Calculated properties

Within r2SCAN meta-GGA, the Ca_{Al}–Hf_{Al} pair in alpha-Al2O3 in R-3c (charge state -2) is found to have an O Bader charge (one atom, 2.9 Å from the defect center) of -1.57 e, an Al Bader charge (one atom, 3.0 Å from the defect center) of 2.50 e, an O Bader charge (one atom, 3.1 Å from the defect center) of -1.62 e, a mean Bader charge per atom for 2 O atoms lying 3.3 Å from the defect center of -1.63 e, an O Bader charge (one atom, 3.5 Å from the defect center) of -1.56 e and an Al Bader charge (one atom, 3.7 Å from the defect center) of 2.06 e.
Within r²SCAN ΔSCF on r²SCAN+rVV10 geometries, a C atom (in C2H6AlO; bonded to 2 H, C and Al) of the adsorbed product of the step O-AlEt2* + H2O → O-AlEt(OH)* + C2H6 (earlier: AlEt3 monomer binds at O-H and loses Et as C2H6) on hydroxylated hexagonal La2O3(0001), with 10.0 OH per nm² (coverage 0.83 per nm²) (remark: its lab check passed, but had no case like this; one of several forms of this termination; the surface is metastable, as it has a lower form; the product may have lower forms; a little less sure, as it converged slowly) is found to have an E_B(C 1s) (adsorbate-free surface E_vac = 0, calibrated to one experimental line) of 287.84 eV.
The reaction SiH2Cl* + H* → SiH2* + HCl(g) (elimination from an adsorbed fragment; the group's Cl leaves with the other site's H) at the two atoms of one dimer (Ge-SiH2Cl and Ge-H) on otherwise hydrogen-covered germanium (001)-(2×1) surface (surface cell area 2.56 nm²) was studied in ωB97M-V//r²SCAN+rVV10 (remark: not checked against measurements; a lower path may exist), where its activation barrier from the start of the path equals 2.93 eV.
Platinum on a hafnium site at an I2-type (0001) stacking fault in Hf in P63/mmc was studied in r2SCAN meta-GGA, where its d_NN(Pt), site closest to fault plane equals 2.935 angstrom, its nearest-neighbor distance of Pt far from the fault equals 3.047 angstrom and its relaxation volume at a bulk-like site far from the fault plane equals -10.6 Å^3.
Within harmonic transition-state theory on optB88-vdW//rev-vdW-DF2, the reaction SiCH3* → CH3* + Si* on Co/Si-terminated CoSi2(110) (remark: the same calculation in rev-vdW-DF2 missed its lab check on barriers) is found to have a log10 k_fwd (s⁻¹) at 200 °C of -2.5, a log10 k_fwd (s⁻¹) at 300 °C of 0.2, a log10 k_fwd (s⁻¹) at 400 °C of 2.0 and a base-10 logarithm of the per-site reverse rate constant in s⁻¹ at 300 °C and unit coverages of 5.2.
Within r²SCAN ΔSCF, an O atom (neighbours Ga at 1.84 Å (which has 4 O), In at 2.09 Å (4 O), In at 2.15 Å (6 O); 3.58 Å from the defect) at an O vacancy holding one H (charge -1; as H on metal; the missing O was bonded to 4 In; nearest metals In at 2.0 Å, In at 2.1 Å, In at 2.3 Å, In at 2.4 Å and In at 3.8 Å) in amorphous In-Ga-O with In:Ga = 1:1 (remark: not checked against measurements; a learned potential made the glass; it may ionize in a larger cell; metals trap two of the electrons, and in HSE06 such forms are almost never as stable as charge +1; without the cell's charged background, about 0.2 eV higher per unit of positive charge) is found to have a ΔE_B(O 1s) with respect to the pristine-film O average of 0.07 eV.
Cu_{Si} in 3C-SiC (3C polytype, charge -1, spin 1, about C3v symmetry, nucleus: Si with 4 C at 1.86 to 1.90 Å, 3.06 Å from the atom with the most spin, mean of 6 alike) was studied in DD-PBE0 on HSE06 geometries, where its Voronoi spin population of the atom equals 0.014 electrons.
an extra Ta atom in organosilicate glass (SiCOH) with two methyl groups to three Si (charge 0, mean over cells) was studied in r²SCAN+rVV10 on r²SCAN geometries (remark: not checked against measurements; the glass is a bond-switching model; a saddle is unconfirmed; a lower path may be missing; an electronic state is unsure; charge or spin leaves the guest in some cells), where its effective migration barrier over 10 Å, measured from the lowest site equals 5.57 eV.
Within r²SCAN on HSE06 geometries, the C_{B}–V_{B} pair in cubic BN (charge 0, spin 1, about Cs symmetry, nucleus: B with 4 N at 1.51 to 1.60 Å, 4.01 Å from the atom with the most spin, mean of 2 alike) (remark: in a test radical the isotropic part was over 25% off the all-electron value) is found to have a ¹¹B isotropic HFCC of -9.09 MHz and a b(¹¹B) (A∥ = a + 2b) of 1.38 MHz.
Within HSE06 hybrid DFT, the Ga_{Si}–Zr_{Si} pair in alpha-quartz SiO2 in P3221 (charge 0, spin 1/2, about C1 symmetry, nucleus: O with 1 Si at 1.61 Å and 1 Ga at 1.80 Å, 2.46 Å from the atom with the most spin) (remark: HSE06, which gave the structure, may spread the hole too far) is found to have a ¹⁷O A-tensor eigenvalue of smallest magnitude of -0.21 MHz, a ¹⁷O principal hyperfine coupling constant (middle by magnitude) of 0.42 MHz, a largest-magnitude principal value of the ¹⁷O hyperfine tensor of -85.7 MHz and a core-polarization contribution to the ¹⁷O isotropic hyperfine coupling constant of 23.8 MHz.
Within LAK ΔSCF on r²SCAN geometries, the nearest metal to an H on metal at an O vacancy holding two H (charge +2) in amorphous In-Ga oxide (In:Ga = 2:1) (remark: not checked against measurements; a learned potential made the glass; without the cell's charged background, about 0.2 eV higher per unit of positive charge; some sites include a lasting rearrangement of the glass) is found to have a ΔE_B(Ga 2p) relative to the Ga average in the defect-free film (mean of 5 sites where the atom is Ga) of 0.30 eV, a ΔE_B(Ga 2p) relative to the Ga average in the defect-free film (minimum of 5 Ga sites) of 0.01 eV and a Ga 2p core-level shift (CLS) from the mean Ga 2p BE of the defect-free film, maximum across the 5 sites that are Ga of 0.56 eV.
a single Au adatom on Rh(111) was studied in transition-state theory on RPBE with PBEsol's prefactor (remark: the same calculation in r2SCAN+rVV10 missed its lab check on barriers; only a scale, as the barrier is under 3 kT), where its single-path hopping rate in the most favorable direction at 250 °C equals 1e+11 s⁻¹ and its single-path hopping rate in the most favorable direction at 400 °C equals 1.8e+11 s⁻¹.
the reaction 3.362 W(s) + CH3CH(CH3)OH(g) → 0.02128 W17O47(s) + 3 WC(s) + 4 H2(g) was studied in r²SCAN+rVV10//rev-vdW-DF2 (remark: not checked against measurements), where its electronic energy of reaction equals -0.80 eV, its reaction Gibbs energy at 200 °C with all gaseous species at partial pressures of 1 bar equals -3.05 eV, its reaction Gibbs energy at 300 °C with all gaseous species at partial pressures of 1 bar equals -3.33 eV and its reaction Gibbs energy at 400 °C with all gaseous species at partial pressures of 1 bar equals -3.62 eV.
A Cl atom (in Cl4H3N2Si2; bonded to Si; one of 4 alike) of the adsorbed product of the step N-Si(SiCl3)Cl2* + N2H4 → N-Si(SiCl3)Cl(NHNH2)* + HCl (earlier: Si2Cl6 binds at N-H and loses Cl as HCl; SiCl3 = trichlorosilyl) on β-Si3N4(0001) with 6.0 NH2 and 6.0 NH per nm² (coverage 0.67 per nm²) was studied in r²SCAN ΔSCF on r²SCAN+rVV10 geometries (remark: its lab check passed, but had no case like this; the product may have lower forms), where its E_B(Cl 2p3/2) (adsorbate-free surface E_vac = 0, calibrated to one experimental line) equals 204.64 eV.
a shorted capacitor of monoclinic (P21/c) Hf0.5Zr0.5O2 (001) between RuAl(110) electrodes (8 cation planes thick, ordered alloy, clamped to the polar phase's lattice, twofold axis a along the polar phase's long axis, CsCl-type RuAl strained to fit the film, abrupt single-domain model) was studied in HSE06 band edges on the r²SCAN+rVV10 line-up (remark: this method missed its lab check), where its electron barrier height averaged over both interfaces equals 1.67 eV and its hole injection barrier averaged over the top and bottom electrodes equals 3.80 eV.
Within B3LYP-D4/C-PCM, the MoO3 model cluster MoO2(OH)-OMoO2OH at the third transition state of its molybdenum–oxygen bond cleavage by H3PO4 in aqueous medium (no further explicit waters, etchant at 1 mol/L, a path on which the metal first binds the new group; at this point: Mo-O breaks) is found to have a r(Mo–O_leaving) of 3.141 angstrom and an absolute value of the imaginary frequency of 48 cm⁻¹.
An O atom (bonded to 1 Ga and 2 Zn; 3.05 Å from the defect) at an O vacancy holding one H (charge -1; as H on metal; the missing O was bonded to 1 Ga and 2 Zn; nearest metals Zn at 1.4 Å, Ga at 1.6 Å, Zn at 2.3 Å, Zn at 3.2 Å and Zn at 3.3 Å) in amorphous Ga-Zn oxide (Ga:Zn = 1:2) was studied in r2SCAN meta-GGA (remark: not checked against measurements; a learned potential made the glass; metals trap two of the electrons, and in HSE06 such forms are almost never as stable as charge +1; without the cell's charged background, about 0.2 eV higher per unit of positive charge; with the core hole its sign may differ), where its O 1s XPS binding energy shift (initial-state approximation) referenced to the mean of all O sites in the defect-free film equals 0.03 eV and its ΔE_B(O 1s, initial state) with respect to the same site in the defect-free cell equals -0.07 eV.
the gas-phase dissociative electron attachment e⁻ + Ti(OMe)4(OMe2) → Ti(OMe)3(OMe2)⁻ (as loosely held pieces) + OCH3 was studied in ωB97M-V//ωB97X-D3(BJ) (remark: not checked against measurements), where its thermochemical threshold E_th(0 K) equals 3.85 eV.
Within PBEsol on r²SCAN+rVV10 geometries, substitutional Zn on the Al site at the 180° domain wall lying in the (10-10) plane of wurtzite AlN (zigzag IDB*, defect charge -1 e, 1 defect/185 Å² of domain wall, wall constrained to stay flat while moving) (remark: not checked against measurements; uncorrected for its images' field, which can attract the wall) is found to have a ΔE‡ of the domain-wall step through the defect, easier direction of 5.226 eV, an energy barrier for the domain wall to step through the defect in the harder direction of 5.441 eV, an overall energy barrier for the domain wall to pass the defect, easier direction of 5.676 eV and an E_a for domain-wall motion past the defect (overall, hard direction) of 5.700 eV.
A Cl atom (bonded to Ti of the surface; one of 2 alike) of reacted MoOCl4 (split into Cl2Mo (on Si and Ti), O (on Si and Ti) and 2 × Cl (on Ti)) on bare TiSi2 (001) substrate (C54 phase) (0.64 nm⁻² coverage) was studied in RPBE ΔSCF on r²SCAN+rVV10 geometries (remark: not checked against measurements; the thin slab distorts; the surface is metastable, as it has a lower form; other products may be lower), where its BE(Cl 2p3/2) + Φ(adsorbate-free surface) − BE(Cl 2p3/2, Cl bonded to Mo in MoOCl4 gas) equals -4.08 eV.
An O atom (bonded to 4 Zn; 2.99 Å from the defect) at an O vacancy (charge +2; the missing O was bonded to 1 In, 1 Ga and 2 Zn; nearest metals Zn at 2.1 Å, Zn at 2.3 Å, In at 2.4 Å, Ga at 2.4 Å and Zn at 3.3 Å) in amorphous In-Ga-Zn-O (In:Ga:Zn = 2:1:3) was studied in r2SCAN meta-GGA (remark: not checked against measurements; a learned potential made the glass; without the cell's charged background, about 0.2 eV higher per unit of positive charge; with the core hole its sign may differ), where its O 1s XPS binding energy shift (initial-state approximation) referenced to the mean of all O sites in the defect-free film equals 0.01 eV and its ΔE_B(O 1s, initial state) with respect to the same site in the defect-free cell equals 0.43 eV.
TaCl5 on θ-TaN(0001), clean Ta-terminated slab (not dissociated, surface concentration 1.12E14 cm-2) was studied in r²SCAN+rVV10 (remark: this method missed its lab check; partly dissociated, with a bond stretched by over 18%; the surface is metastable, as it has a lower form; at best metastable, as a reacted form is lower in r2SCAN+rVV10), where its adsorbate binding energy E_b (more negative = stronger binding) equals -5.27 eV.
Within r2SCAN meta-GGA, an O atom (bonded to 2 In and 2 Zn; 2.83 Å from the defect) at interstitial H (charge +1; as a hydroxyl; nearest metals Zn at 2.4 Å, Zn at 2.5 Å, Zn at 2.5 Å, Zn at 2.6 Å and Zn at 2.6 Å) in amorphous In-Zn oxide (In:Zn = 1:5) (remark: not checked against measurements; a learned potential made the glass; includes a lasting rearrangement of the glass; without the cell's charged background, about 0.2 eV higher per unit of positive charge; with the core hole its sign may differ) is found to have an O 1s XPS binding energy shift (initial-state approximation) referenced to the mean of all O sites in the defect-free film of 0.04 eV and a ΔE_B(O 1s, initial state) with respect to the same site in the defect-free cell of 0.14 eV.
Within DD-PBE0 on HSE06 geometries, the Li_{Ga}–Si_{Ga} pair in GaN (charge 0, spin 1/2, about Cs symmetry, nucleus: Li with 3 N at 1.95 to 2.02 Å, part of the defect, 2.47 Å from the atom with the most spin) is found to have an isotropic hyperfine constant a(⁷Li) of -6.20 MHz, an anisotropic ⁷Li hyperfine constant b (A∥ = a + 2b) of 2.30 MHz, an e²qQ/h for ⁷Li of -0.37 MHz and a Voronoi spin population of the atom of 0.019 electrons.